First-principles data

With strained cells' levels (r²SCAN, without spin-orbit coupling), we obtain for 2H-LiTaSe2 in P63/mmc (temperature: 300, bands: hse06, carriers: holes, doping: 19) a hole deformation potential of 2.6 eV.